r²SCAN+D3(BJ) predicts that 1T-TaS₂ (under uniaxial strain of +2.4% in the [112̄0] direction) has an average transverse strain of -0.481 %.
r²SCAN+rVV10 predicts that rhombohedral BN (under uniaxial strain of -3% in the [112̄0] direction) has an average transverse strain of 0.280 %.